RuH(PF$_2$)(a) → Ru(PF$_2$)(a) + H(a) on the Ru(0001) facet by optB88-vdW//rev-vdW-DF2 (remark: the same calculation in rev-vdW-DF2 missed its lab check) => E$_a$ from the adsorbed reactant 0.16 eV
COOH(a) → COH(a) + O(a) on the Ir(211) facet by rev-vdW-DF2 (remark: this method missed its lab check) => E$_a$ from the adsorbed reactant 1.47 eV
dissociation of adsorbed MoO$_2$F$_2$ into adsorbed MoO$_2$F and F on B-precovered Mo(110) (23.2 B atoms per nm²), surface cell area 1.12 nm² by optB88-vdW//rev-vdW-DF2 (remark: the same calculation in rev-vdW-DF2 missed its lab check on clean surfaces' barriers) => E$_a$ from the adsorbed reactant 0.27 eV, E$_{TS}$ relative to the gas-phase reactant -0.22 eV
H$_2$* → 2 H* on Cp-precovered Rh(111) (1.3 Cp/nm²), surface cell area 1.57 nm² by optB88-vdW//rev-vdW-DF2 (remark: the same calculation in rev-vdW-DF2 missed its lab check on clean surfaces' barriers; it may split as it lands) => E$_a$ from the adsorbed reactant 0.01 eV